Compound & Space group & Case & Theory & Remark & Result \\
\hline
YPdAu4 & R3m & Pt substituting for Pd, 25% Pt & DFT (PBEsol) & - & DOS within ~0.4 eV of E$_F$ 0.418 states/eV per atom \\
Au5Zn2 & C2/c & (001) surface, 7.3 Å film & HSE12 & doubtful: it includes the strain energy of another functional's geometry & γ$_{surf}$ 0.93 J m⁻² \\
B-ditantalum pentoxide & C2/c, no. 15 & bismuth-for-tantalum substitution, on 1 of 8 sublattice sites & DFT (PBEsol) & - & ΔE$_{sub}$ 7.74 eV \\
tetragonal Sn$_2$TiO$_4$ & P4$_2$/mbc, no. 135 & copper-for-tin substitution, on 1 of 8 sublattice sites & r2SCAN meta-GGA & doubtful: the moment doesn't fit the electron count, so bands are partly filled on this k-mesh & net spin magnetic moment per cell 0.518 Bohr magnetons; maximum atom-resolved spin moment 0.357 Bohr magnetons \\
orthorhombic strontium orthogermanate (Sr$_2$GeO$_4$) & Fddd, no. 70 & (0 1 0) surface, 5.2 Å thick & DFT (PBEsol) & - & γ$_{surf}$ 0.60 J m⁻² \\
Sr3PtPd8 & C2/m & Cd substituting for Pd (7-fold site), 1 in 24 & PET-OMat-S (machine-learned potential) & - & ΔE$_{sub}$ -0.29 eV \\
AgAlO2 & P63/mmc & Ga substituting for Ag, 1 in 8 & r2SCAN meta-GGA & - & unit-cell edge length a 2.873 Å; c-axis length 12.31 Å; avg. dopant–NN distance (2 neighbors) 2.142 Å; relative change in mean atomic volume -0.079 % \\
triclinic La$_2$W$_2$O$_9$ & - & potassium-for-tungsten substitution (5-fold site), on 1 of 4 sublattice sites & r2SCAN50 & - & theoretical HOMO-LUMO gap 5.202 eV; net spin magnetic moment per cell 5 Bohr magnetons; maximum atom-resolved spin moment 1.217 Bohr magnetons \\